DFT results

Calculations on (Be, Ge) co-doped layered hexagonal AlN with 4.17% Be and 4.17% Ge on the cation sites, layers held flat (stress-free, one quasi-random Al44Be2Ge2N48 cell) with r2SCAN meta-GGA (remark: not checked against measurements) yield an energy relative to the wurtzite phase of 255.9 meV per formula unit.
With r2SCAN+rVV10, we obtain for B3-type AlN with cation-site occupancies of 4.17% B and 4.17% Lu (stress-free, one quasi-random Al44B2Lu2N48 cell) (remark: not checked against measurements) an energy relative to the wurtzite phase of 53.7 meV per formula unit.
With DFT-LDA, we obtain for zinc-blende-phase GaN alloyed with As on 2.08% of the anion sublattice (stress-free, Ga48N47As cell) (remark: not checked against measurements) an energy relative to the wurtzite phase of 8.0 meV per formula unit.
With DFT (PBEsol), we obtain for B3-type AlN with cation-site occupancies of 25% Mg and 25% Zr (stress-free, one quasi-random Al24Mg12Zr12N48 cell) (remark: not checked against measurements) an energy relative to the wurtzite phase of 38.8 meV per formula unit.
With DFT (PBEsol), we obtain for B3-type AlN with cation-site occupancies of 25% Be and 25% Si (stress-free, one quasi-random Al24Be12Si12N48 cell) (remark: not checked against measurements) an energy relative to the wurtzite phase of 12.5 meV per formula unit.
With DFT-LDA, we obtain for rock salt ZnO with Y on 4.17% of the cation sites and compensating vacancies on 2.08% of the cation sites (stress-free, one quasi-random Zn45Y2O48 cell) (remark: the same calculation in r2SCAN+rVV10 missed its lab check) an energy relative to the wurtzite phase of 168.7 meV per formula unit.
Calculations on cubic rocksalt (B1) AlN with beryllium and silicon substituting 8.33% and 8.33% of the cations, respectively (stress-free, one quasi-random Al40Be4Si4N48 cell) with DFT-LDA (remark: the same calculation in r2SCAN+rVV10 missed its lab check) yield an energy relative to the wurtzite phase of 257.5 meV per formula unit.
Calculations on h-BN-like AlN with 4.17% Fe substitution on the cation sublattice, layers constrained to be planar (stress-free, one quasi-random Al46Fe2N48 cell) with r2SCAN meta-GGA (remark: not checked against measurements) yield an energy relative to the wurtzite phase of 223.7 meV per formula unit.
With DFT (PBEsol), we obtain for (Li, Al) co-doped layered hexagonal ZnO with 8.33% Li and 8.33% Al on the cation sites, layers held flat (stress-free, one quasi-random Zn40Li4Al4O48 cell) (remark: not checked against measurements) an energy relative to the wurtzite phase of 76.6 meV per formula unit.
Calculations on rock salt AlN with Be on 18.8% of the cation sites and compensating vacancies on 6.25% of the N sites (stress-free, one quasi-random Al39Be9N45 cell) with DFT (PBEsol) (remark: the same calculation in r2SCAN+rVV10 missed its lab check) yield an energy relative to the wurtzite phase of 219.5 meV per formula unit.
With HSE06 on r2SCAN+rVV10 geometries, we obtain for zinc blende BeO with Zn on 50% of the cation sites (stress-free, one quasi-random Be24Zn24O48 cell) (remark: not checked against measurements) an energy relative to the wurtzite phase of 16.5 meV per formula unit.
Calculations on zinc-blende-phase GaN alloyed with P on 4.17% of the anion sublattice (stress-free, Ga48P2N46 cell) with r2SCAN+rVV10 (remark: not checked against measurements) yield an energy relative to the wurtzite phase of 12.5 meV per formula unit.
Calculations on B3-type GaN with cation-site occupancies of 25% Ca and 25% Sn (stress-free, one quasi-random Ga24Ca12Sn12N48 cell) with DFT-LDA (remark: not checked against measurements) yield an energy relative to the wurtzite phase of 51.4 meV per formula unit.
Calculations on (In, Y) co-doped layered hexagonal AlN with 8.33% In and 8.33% Y on the cation sites, layers held flat (stress-free, one quasi-random Al40In4Y4N48 cell) with HSE06 on r2SCAN+rVV10 geometries (remark: not checked against measurements) yield an energy relative to the wurtzite phase of 260.5 meV per formula unit.
Calculations on h-BN-like ZnS with 8.33% Cd substitution on the cation sublattice, layers constrained to be planar (stress-free, one quasi-random Zn44Cd4S48 cell) with HSE06 on r2SCAN+rVV10 geometries (remark: not checked against measurements) yield an energy relative to the wurtzite phase of 323.2 meV per formula unit.
With r2SCAN+rVV10, we obtain for layered hexagonal (held flat) AlN with Mg on 12.5% of the cation sites and Zr on 12.5% of the cation sites, with the dopants filling adjacent basal planes in turn (stress-free, Al36Mg6Zr6N48 cell) (remark: not checked against measurements) an energy relative to the wurtzite phase of 169.1 meV per formula unit.
Calculations on (Na, Al) co-doped layered hexagonal ZnO with 25% Na and 25% Al on the cation sites, layers held flat (stress-free, one quasi-random Zn24Na12Al12O48 cell) with r2SCAN+rVV10 (remark: not checked against measurements) yield an energy relative to the wurtzite phase of 42.8 meV per formula unit.
Calculations on ZnO in the flat-layer P6_3/mmc-type hexagonal structure (planarity imposed), cation sites 2.08% occupied by Ce and 2.08% vacant for charge neutrality (stress-free, one quasi-random Zn46CeO48 cell) with r2SCAN meta-GGA (remark: not checked against measurements) yield an energy relative to the wurtzite phase of 117.7 meV per formula unit.
With r2SCAN+rVV10, we obtain for zinc-blende AlN doped with 12.5% Mg on the cation sublattice and compensated by 4.17% vacancies on the N sublattice (stress-free, one quasi-random Al42Mg6N46 cell) (remark: not checked against measurements) an energy relative to the wurtzite phase of 80.1 meV per formula unit.
Calculations on layered hexagonal (held flat) ZnS (stress-free) with DFT (PBEsol) (remark: not checked against measurements) yield an energy relative to the wurtzite phase of 341.2 meV per formula unit.
Calculations on h-BN-like BeO with 8.33% Mg substitution on the cation sublattice, layers constrained to be planar (stress-free, one quasi-random Be44Mg4O48 cell) with r2SCAN meta-GGA (remark: not checked against measurements) yield an energy relative to the wurtzite phase of 252.1 meV per formula unit.
With DFT (PBEsol), we obtain for rock salt Al0.75Sc0.25N with Zn on 8.33% of the cation sites and Ti on 8.33% of the cation sites (stress-free, one quasi-random Al28Sc12Ti4Zn4N48 cell) (remark: the same calculation in r2SCAN+rVV10 missed its lab check) an energy relative to the wurtzite phase of 37.9 meV per formula unit.